Calculated properties

r²SCAN with HSE06 band edges predicts that an O atom occupying an As lattice site (O$_{As}$) in As1 Ru1 V1 (F$\bar{4}$3m) (in the growth that favours it most) has an energy of defect formation with the Fermi level at the gap centre of 5.28 eV.